Simulation summary

PBEsol ΔSCF on r²SCAN+rVV10 geometries gives a surface W atom (bonded to 10 W, and to N of the adsorbate; level with the adsorbate-free surface's top heavy atom) beside reacted N2O (split into N2 (on W) and O (on W)) on uncovered (110) face of tungsten (coverage 0.88 per nm²) (remark: its lab check passed, but had no case like this; other products may be lower) a core-level W 4f7/2 binding energy (from the Fermi level, calibrated to one measured line) of 31.44 eV and a core-level W 4f7/2 binding-energy shift (relative to the substrate's own line) of 0.05 eV.